Simulation summary

MgCoGe2O6 (P-1) (at 300 K) was studied in r²SCAN+U, where its median free path (heat carriers) equals 75 nm, its median speed (heat carriers) equals 3.6 km/s and its median lifetime (heat carriers) equals 17 ps.